Calculated properties

| compound | space group | method | permittivity at 633 nm (ε1) | permittivity at 633 nm (ε2) |
|---|---|---|---|---|
| B1 Rh3 Sb1 | P-1 | r2SCAN | 0.22 | 22 |
| Ti2Rh2Cu2InAl | P-4m2 | r2SCAN | 1.7 | 20 |
| Sr2Ca3Mg4 | P-3m1 | r2SCAN | -7.2 | 7.1 |
| Co3 Ge1 Si2 | P6/mmm | r2SCAN | -2.7 | 20 |